Simulation summary

Compound & Symmetry & Case & Method & Remark & Result \\
\hline
β-Cu2BaS2 & - & +2% uniaxial strain parallel to [100] & RPBE & - & energy relative to the unstrained cell 2.304 meV/atom; uniaxial stress, positive in tension 1.873 GPa \\
SnSi2CGe2 & Imm2 & -1% biaxial strain in the (001) plane & MACE-MPA-0 (machine-learned potential) & doubtful: it relaxed to a cell whose proportions differ from the given one's by over 8% & energy relative to the unstrained cell 0.970 meV/atom; mean in-plane stress, positive in tension -0.805 GPa \\
Co2SrO3 & Cmmm & +0.8% biaxial strain parallel to (010) & CHGNet 0.3.0 (machine-learned potential) & doubtful: it relaxed to a cell whose proportions differ from the given one's by over 8% & energy relative to the unstrained cell 0.450 meV/atom; mean in-plane stress, positive in tension 0.531 GPa \\
PtSSe & - & sheet, -0.8% biaxial strain in its plane & rVV10 & - & energy relative to the unstrained cell 1.562 meV/atom; mean in-plane stress, positive in tension -0.782 N/m \\